Simulation summary

rev-vdW-DF2 run on ScZn2 (P63/mmc) finished: V/N = 16.6 A^3/atom
ωB97X-D3(BJ) run on gaseous SeCl⁺, triplet, cation of: selenium monochloride finished: r(Se-Cl) = 2.017 Å
PBEsol ΔSCF on HSE06 geometries run on SiO2 on Si(110), Si atom (bonded to 2 O at 1.64 to 1.68 Å and 2 Si at 2.35 to 2.37 Å; 2.4 Å from the defect's centre; 0.9 Å into the Si from the interface) at a Si vacancy (charge 0; 1.0 Å into the Si from the interface) in a stack (remark: atoms' shifts narrowly missed their lab check; one small model of the interface; atoms move off their sites; the frozen core made Si's shifts 12% too large in test molecules) finished: Si 2p core-level shift (CLS) referenced to the same atom in the defect-free cell = 0.94 eV, contribution of initial-state effects to the silicon 2p XPS shift compared with the same atom without the defect = 0.68 eV, Si 2p chemical shift due to final-state effects, relative to the same atom in the defect-free system = 0.26 eV
ωB97M-V//ωB97X-D3(BJ) run on gas-phase ion-pair formation e⁻ + AlH2(vinyl) → AlH(vinyl)⁺ + H⁻ + e⁻ (remark: not checked against measurements) finished: reaction threshold energy from thermochemistry at 0 K = 9.43 eV
r²SCAN+rVV10 run on OH-terminated wz-CoO(0001), 5.7 bridge-bonded OH per nm², a model for cobalt's native oxide, butanethiol adsorbed, 1.40 nm² supercell (remark: includes a rearrangement of the surface) finished: minimum interatomic distance between S of the adsorbed molecule and Co of the substrate surface = 2.34 Å, minimum interatomic distance between H of the adsorbed molecule and O of the substrate surface = 2.02 Å, net Bader charge on the adsorbed molecule = 0.06 e
r²SCAN on HSE06 geometries run on tetragonal strontium titanium trioxide, Cu_Ti, charge -1, spin 1, about C1 symmetry, nucleus: Ti with 6 O at 1.87 to 2.04 Å, 3.85 Å from the atom with the most spin, mean of 3 alike (remark: some of the distortion may be the host's own) finished: net unpaired spin inside the atomic Voronoi polyhedron = 0.015 electrons
optB88-vdW//r²SCAN+rVV10 run on NH2/NH-terminated amorphous Si3N4 (4.3 NH2/nm², 4.3 NH/nm²), reaction Ru(tmm)(CO)3 → Ru(tmm)(CO)2* + CO (Ru(tmm)(CO)3 = tricarbonyl(trimethylenemethane)ruthenium) at a full inhibitor layer of butylamine (bound by BuNH2 → C4H11N*; 1.7 per nm²), 1.16 nm² supercell (remark: not checked against measurements; its edge-sharing tetrahedra may be unusually reactive; one patch of a glass that a learned potential made; the reference layer relaxed to a lower form; the slab has a lower form) finished: ΔE_rxn (separated reactants → adsorbed products) = 0.11 eV, reaction energy from the separated reactants to the separated products = 0.28 eV
r2SCAN meta-GGA run on niobium subnitride (P-31m), Mo diffusion by exchange with a vacancy, substituting for Nb, as a complex with a vacant Nb site (remark: not checked against measurements) finished: binding energy of the solute–vacancy pair (positive values mean binding) = 0.19 eV
PBE0-D3(BJ)//ωB97X-D3(BJ) run on the gas-phase reaction WCl5 + Si(OH)(NH2)3 → W(OSi(NH2)3)Cl4 + HCl, second reactant: a molecular model of a silanol on nitride; surface modeled: silicon nitride (remark: not checked against measurements; strong spin-orbit coupling is left out) finished: H(products) − H(reactants) at 298 K = -60.6 kJ mol⁻¹
LAK ΔSCF on r²SCAN geometries run on amorphous indium gallium zinc oxide with an atomic ratio of In:Ga:Zn = 4:2:3, Zn atom (neighbours O at 1.91, 1.92, 2.02 and 2.02 Å; nearest metal In at 2.88 Å), pristine structure from quench run 1 (remark: not checked against measurements; a learned potential made the glass) finished: Zn 2p XPS binding energy shift vs. the mean over Zn atoms in the defect-free film = 0.16 eV
HSE06 on r²SCAN geometries run on reduced-density amorphous InGaZnO4 (ρ = 5.53 g cm⁻³), Ga atom (bonded to 5 O; 3.76 Å from the defect) at an O vacancy (charge +2; the missing O was bonded to 2 Ga and 1 Zn; nearest metals Ga at 1.8 Å, Zn at 2.0 Å, Ga at 2.1 Å, Ga at 3.3 Å and Ga at 3.7 Å) (remark: such values missed their lab check; a learned potential made the glass) finished: C_Q(⁷¹Ga) = 18.4 MHz
r²SCAN+rVV10 run on free-standing (101) slab of tetragonal (P42/nmc) HfO2 with 5 cation layers, reference cell for hkl: 3.6 × 3.6 × 5.2 Å, adsorbate loading per face: 3 NH3 per 45 Å² (remark: not checked against measurements; it may have no barrier to the lower form; only metastable) finished: longitudinal surface stress along the 7.13 Å edge of the surface cell (negative if compressive) = 0.09 N/m, in-plane surface stress normal to the 7.13 Å lattice vector (positive = tensile) = -1.78 N/m, magnitude of the surface shear stress along the 7.13 Å cell edge = 1.19 N/m
scalar-relativistic LDA run on an isolated pair of neutral Ar and Ni atoms, lowest electronic state found, spin-unrestricted (remark: unlike r2SCAN's) finished: excess of α over β electrons at an interatomic distance of 2 Å = 0.00, excess of α over β electrons at an interatomic distance of 2.2 Å = 0.00
LAK run on ThSi2-type yttrium disilicide, cell and coordinates from the r²SCAN meta-GGA finished: resistivity–mean free path product for transport along a, constant-λ approximation = 14.3 ×10⁻¹⁶ Ω m², ρ₀λ product along c (constant mean free path approximation) = 10.2 ×10⁻¹⁶ Ω m², resistivity times electron mean free path (same λ for all states, from the directional mean of the conductivity) = 12.6 ×10⁻¹⁶ Ω m²
PBE0-D3(BJ)//ωB97X-D3(BJ) run on gas-phase MoOCl4···Si(O)(OSiH3)2 prereaction complex leading to MoO(OSiCl(OSiH3)2)Cl3, singlet; second reactant: a molecular model of a silanone, which is an Si=O; surface modeled: silica (remark: not checked against measurements) finished: ΔH(298 K) relative to separated reactants = -71.5 kJ mol⁻¹
HSE06 (partly with r²SCAN force constants) + T-matrix and Boltzmann transport run on zinc-blende GaP (F-43m), Na on Ga's site, charge -2, no free-carrier scattering (remark: the same calculation in r2SCAN missed its lab check on dopants that give free carriers; the defect's scattering is probably a little low) finished: concentration of defects at which the phonon thermal conductivity at room temperature falls by 10% = 1e+18 cm^-3, concentration of defects at which the phonon thermal conductivity at room temperature falls by 50% = 2.4e+19 cm^-3
CCSD(T)//ωB97X-D3(BJ) run on vapor-phase elimination of atomic Br from SiClBr2I to give SiClBrI (remark: not checked against measurements) finished: bond dissociation energy at 0 K = 3.73 eV
ωB97M-V//r²SCAN+rVV10 run on bare α-Al2O3(0001), reaction Al* + 3 HCl(g) + 2 pyridine(g) → Al vacancy holding 3 H + AlCl3(py)2(g) (py = pyridine) at a top Al atom (originally bonded to 3 O), 1.37 nm² cell (remark: not checked against measurements) finished: energy change of the overall reaction per etched atom = -3.76 eV
HSE06 on r²SCAN geometries run on amorphous indium gallium zinc oxide with an atomic ratio of In:Ga:Zn = 5:1:6, O atom (bonded to 4 Zn; 2.75 Å from the defect) at interstitial H (charge -1; as H on metal; nearest metals Zn at 1.7 Å, Zn at 1.8 Å, Zn at 2.7 Å, Zn at 3.1 Å and Zn at 3.2 Å) (remark: such values missed their lab check; a learned potential made the glass; usually not the lowest form at this charge) finished: C_Q (e²qQ/h) of ¹⁷O = 1.27 MHz
RPBE//rev-vdW-DF2 run on CHCHCCH(ads) → CHCHC(ads) + CH(ads) on Al-terminated theta-CuAl2(001) (remark: not checked against measurements) finished: ΔE_rxn (species adsorbed separately) = -0.44 eV
r²SCAN-D4/SMD//B3LYP-D4 with no outer waters and a literature proton hydration energy run on aqueous equilibrium [CrO2Cl(OH)] + Cl⁻ + H2O + H⁺ ⇌ [CrO2Cl2(H2O)2] (remark: not checked against measurements, and ωB97M-V/SMD's mean absolute error on binding constants is 8.1 log units) finished: base-10 logarithm of the equilibrium constant at 25 °C = -3.4
r2SCAN meta-GGA run on metallic silver (Fm-3m), free-standing wire, 0.57 nm across and running along [100],, 6 atoms per unit cell finished: average change in bond distances from the unrelaxed bulk cut to the optimized geometry = -3.4 %, greatest width of the nanowire between atomic centres = 4.1 Å
optB88-vdW//rev-vdW-DF2 run on SiH2SiH2 adsorbed on Mo/Si-terminated tetragonal MoSi2(110) (remark: the same calculation in rev-vdW-DF2 missed its lab check) finished: E_f (vs. SiH4(g), H2(g)) = -1.59 eV
r²SCAN+rVV10 run on a-TiO2 slab with 4.1 surface OH per nm², bis(cyclopentadienyl)dimethylhafnium adsorbed, 1.46 nm² supercell (remark: one patch of a glass that a learned potential made) finished: minimum interatomic distance between C of the adsorbed molecule and H of the substrate surface = 2.31 Å, net Bader charge on the adsorbed molecule = 0.05 e